Calculated properties

With r²SCAN, we obtain for La2NiAu2 (C2/m) a DOS(EF) (with SOC) of 0.56 per eV per atom.